Relaxed structures from a DFT study of Zn on Si's site in SiGe (F-43m); an ordered alloy

They can include metastable forms, forms that only their symmetry keeps from distorting, and reference structures, such as a clean host or a free molecule. Many lattices were held, and may come from another functional. Learned potentials proposed many of the starting structures, and made any amorphous part.

A supercell with the defect (108 Ge, 107 Si and 1 Zn atoms, charge -1, net moment 1 μB), relaxed in HSE06:
216
Lattice="-0.0001 0 -16.6403 16.6402 0 0.0001 0 -16.6402 0" pbc="T T T"
Ge 13.869 -8.32 -16.638
Ge 0.014 -5.532 -16.629
Ge 11.091 -5.547 -16.638
Ge 13.87 -2.761 -16.624
Si 1.348 -15.275 -15.27
Si 6.918 -15.266 -15.266
Si 12.479 -15.251 -15.251
Si 4.146 -12.5 -15.268
Si 9.702 -12.482 -15.255
Si 15.251 -12.483 -15.253
Si 1.386 -9.708 -15.256
Si 6.928 -9.713 -15.255
Si 12.48 -9.707 -15.253
Si 4.162 -6.931 -15.252
Si 9.705 -6.936 -15.252
Si 15.259 -6.928 -15.257
Si 6.933 -4.163 -15.251
Si 12.479 -4.158 -15.254
Si 4.155 -1.427 -15.258
Si 9.704 -1.387 -15.255
Si 1.424 -4.166 -15.24
Si 15.235 -1.355 -15.232
Ge 0.003 -13.869 -13.867
Ge 5.537 -13.877 -13.877
Ge 11.089 -13.867 -13.868
Ge 2.771 -11.105 -13.876
Ge 8.316 -11.096 -13.868
Ge 13.867 -11.094 -13.867
Ge 0.001 -8.32 -13.867
Ge 5.544 -8.323 -13.87
Ge 11.094 -8.32 -13.866
Ge 8.319 -5.549 -13.866
Ge 13.869 -5.544 -13.868
Ge 0.002 -2.772 -13.888
Ge 5.557 -2.77 -13.856
Ge 11.091 -2.773 -13.865
Ge 2.763 -0.013 -13.897
Ge 8.312 -0.001 -13.871
Ge 2.768 -5.564 -13.848
Ge 13.842 -0.003 -13.843
Si 4.148 -15.266 -12.496
Si 9.702 -15.253 -12.483
Si 15.25 -15.252 -12.479
Si 1.383 -12.479 -12.479
Si 6.928 -12.485 -12.486
Si 12.479 -12.48 -12.481
Si 4.158 -9.713 -12.485
Si 9.706 -9.708 -12.481
Si 15.253 -9.705 -12.481
Si 1.389 -6.947 -12.468
Si 6.932 -6.936 -12.482
Si 12.482 -6.932 -12.48
Si 4.163 -4.163 -12.481
Si 9.707 -4.162 -12.479
Si 15.26 -4.154 -12.487
Si 1.384 -1.389 -12.49
Si 6.941 -1.389 -12.472
Si 12.463 -1.385 -12.464
Ge 11.08 -16.638 -11.087
Ge 2.772 -13.872 -11.102
Ge 8.316 -13.867 -11.097
Ge 13.865 -13.865 -11.092
Ge -0.002 -11.091 -11.092
Ge 5.545 -11.096 -11.098
Ge 11.092 -11.093 -11.094
Ge 2.774 -8.332 -11.091
Ge 8.319 -8.321 -11.095
Ge 13.867 -8.318 -11.093
Ge 0 -5.546 -11.096
Ge 5.547 -5.549 -11.094
Ge 11.095 -5.546 -11.093
Ge 2.773 -2.773 -11.1
Ge 8.325 -2.775 -11.089
Ge 13.867 -2.774 -11.096
Ge 0.001 -0.001 -11.098
Ge 5.542 -0.001 -11.102
Si 1.386 -15.254 -9.709
Si 6.931 -15.253 -9.712
Si 12.478 -15.252 -9.707
Si 4.159 -12.482 -9.712
Si 9.706 -12.48 -9.708
Si 15.253 -12.478 -9.706
Si 1.387 -9.706 -9.706
Si 6.933 -9.708 -9.708
Si 12.481 -9.705 -9.706
Si 4.162 -6.937 -9.709
Si 9.708 -6.932 -9.706
Si 15.255 -6.931 -9.705
Si 1.388 -4.159 -9.709
Si 6.935 -4.162 -9.707
Si 12.483 -4.159 -9.705
Si 4.159 -1.387 -9.709
Si 9.707 -1.386 -9.706
Si 15.254 -1.386 -9.708
Ge 8.327 -16.638 -8.333
Ge 13.866 -16.638 -8.323
Ge 0 -13.865 -8.322
Ge 5.546 -13.867 -8.325
Ge 11.094 -13.865 -8.319
Ge 2.774 -11.088 -8.329
Ge 8.32 -11.093 -8.321
Ge 13.868 -11.091 -8.317
Ge -0.001 -8.32 -8.319
Ge 5.548 -8.321 -8.319
Ge 11.095 -8.319 -8.319
Ge 2.776 -5.547 -8.323
Ge 8.321 -5.547 -8.318
Ge 13.869 -5.545 -8.317
Ge 0.003 -2.77 -8.321
Ge 5.549 -2.774 -8.324
Ge 11.091 -2.775 -8.323
Ge 2.775 0.001 -8.321
Si 6.949 -1.386 -6.951
Si 4.163 -15.251 -6.934
Si 9.706 -15.252 -6.935
Si 15.256 -15.254 -6.934
Si 1.388 -12.467 -6.947
Si 6.933 -12.48 -6.934
Si 12.483 -12.479 -6.931
Si 4.161 -9.707 -6.934
Si 9.708 -9.705 -6.932
Si 15.256 -9.705 -6.928
Si 1.391 -6.934 -6.935
Si 6.934 -6.932 -6.931
Si 12.484 -6.93 -6.93
Si 4.16 -4.158 -6.935
Si 9.708 -4.159 -6.931
Si 15.258 -4.154 -6.928
Si 1.388 -1.385 -6.93
Si 12.472 -1.381 -6.941
Ge 2.767 -13.849 -5.568
Ge 13.854 -2.765 -5.559
Ge 5.571 -0.003 -5.571
Ge 0.008 -16.627 -5.544
Ge 11.091 -16.638 -5.547
Ge 8.321 -13.865 -5.548
Ge 13.869 -13.868 -5.545
Ge 0 -11.096 -5.544
Ge 5.546 -11.094 -5.546
Ge 11.096 -11.091 -5.546
Ge 2.776 -8.32 -5.544
Ge 8.321 -8.318 -5.546
Ge 13.871 -8.314 -5.542
Ge 0.01 -5.544 -5.547
Ge 5.546 -5.545 -5.545
Ge 11.096 -5.545 -5.544
Ge 2.79 -2.762 -5.545
Ge 8.318 -2.774 -5.546
Si 6.934 -15.252 -4.164
Si 12.48 -15.254 -4.158
Si 1.419 -15.244 -4.173
Si 4.16 -12.483 -4.162
Si 9.708 -12.478 -4.161
Si 15.262 -12.491 -4.152
Si 1.388 -9.708 -4.158
Si 6.933 -9.705 -4.16
Si 12.485 -9.705 -4.158
Si 4.157 -6.928 -4.155
Si 9.709 -6.931 -4.158
Si 15.262 -6.924 -4.152
Si 6.927 -4.154 -4.154
Si 12.485 -4.154 -4.155
Si 1.395 -4.146 -4.153
Si 4.182 -1.356 -4.179
Si 9.705 -1.386 -4.16
Si 15.249 -1.378 -4.165
Ge 13.871 -16.627 -2.764
Ge 0.002 -13.894 -2.771
Ge 5.546 -13.87 -2.77
Ge 11.091 -13.865 -2.774
Ge 2.771 -11.1 -2.772
Ge 8.321 -11.091 -2.775
Ge 13.869 -11.096 -2.773
Ge 0.005 -8.319 -2.769
Ge 5.546 -8.32 -2.772
Ge 11.095 -8.32 -2.774
Ge 2.785 -5.533 -2.76
Ge 8.318 -5.546 -2.774
Ge 13.868 -5.543 -2.762
Ge 5.526 -2.772 -2.772
Ge 11.092 -2.77 -2.77
Ge 16.608 -2.786 -2.808
Ge 2.76 -0.026 -2.819
Ge 8.316 -0.001 -2.773
Si 4.142 -15.276 -1.425
Si 9.705 -15.254 -1.387
Si 15.241 -15.244 -1.353
Si 1.384 -12.493 -1.39
Si 6.934 -12.479 -1.39
Si 12.466 -12.467 -1.385
Si 4.158 -9.708 -1.387
Si 9.707 -9.706 -1.386
Si 15.255 -9.708 -1.386
Si 1.389 -6.925 -1.385
Si 6.946 -6.947 -1.384
Si 12.479 -6.934 -1.382
Si 9.705 -4.159 -1.386
Si 15.263 -4.144 -1.378
Zn 1.421 -1.357 -1.352
Si 6.924 -1.389 -1.39
Si 12.484 -1.384 -1.385
Si 4.174 -4.166 -1.35
Ge 2.759 -13.901 -0.013
Ge 8.312 -13.872 -0.001
Ge 13.846 -13.849 -0.006
Ge 0.001 -11.1 -0.002
Ge 5.538 -11.105 -0.002
Ge 11.084 -11.088 0.001
Ge 2.774 -8.318 0
Ge 8.323 -8.331 0.001
Ge 5.566 -5.564 -0.006
Ge 2.762 -2.8 -0.011
Ge 8.314 -2.773 -0.001
Ge 5.517 -0.014 -0.01
Ge 11.093 0.002 0.002
Ge 16.596 -0.024 -0.013
